Calculations on a shorted capacitor of tetragonal (P4mm) PbTiO3 (001) between Pt(001) electrodes (13 cation planes thick, ending in TiO2, fcc Pt strained to fit the film, abrupt single-domain model, at the interface that the polarization points away from) with r²SCAN+rVV10 (remark: not checked against measurements) yield an areal density of contacts between oxygen in the film and platinum in the electrode of 13.3 per nm², a closest O(film)···Pt(electrode) contact of 2.08 Å, an average O(film)–Pt(electrode) contact distance of 2.08 Å, an areal density of contacts between titanium in the film and platinum in the electrode of 26.6 per nm², a closest Ti(film)···Pt(electrode) contact of 3.04 Å and an average Ti(film)–Pt(electrode) contact distance of 3.04 Å.